Q: What does DFT-PBEsol give for rhombohedral YZnGaO4 [R3m] (biaxially strained by +0.8% in the (10-10) plane)?
A: The conduction-band effective mass is 0.34 m0.

Task: estimate the DFT-HSE06 result for ScGaAlN3 [I4mm] (-3% biaxial strain in the (001) plane, other dimensions held).
Answer: calculated smallest valence-to-conduction band gap at the same k-point 1.845 eV

Q: What does DFT-PBE give for luzonite-type In0.75Ga0.25As [P-43m] (remark: doubtful; without LO-TO splitting)?
A: The maximum zone-center phonon frequency (no LO-TO splitting) is 216 cm^-1.

Task: estimate the mBJ result for perovskite YCrO3 ([100], [001] shear strain component = +3.6%) (remark: not the ground state).
Answer: largest on-site spin moment 2.731 μ_B
Experimentally, unstrained YCrO3 (Pnma) has an ordered moment of 2.96 μB (for Cr, 4.2 K).

Task: estimate the PBE+U result for rhombohedral MgMnTi2O6 [R3].
Answer: largest on-site spin moment 4.580 μ_B

Q: What does DFT-PBE give for monoclinic ordered In0.5Al1.5O3 [Cm]?
A: The Debye characteristic temperature from elastic data is 614.0 K.

Task: estimate the WC result for trigonal Cu9In2Sn [P-3m1].
Answer: E_form 0.05 eV per atom

Task: estimate the DFT (LDA) result for Al2GaP2As [P3m1] (+3% biaxial strain in the (10-10) plane).
Answer: hole effective mass m_h* harmonically averaged over directions 0.169 m0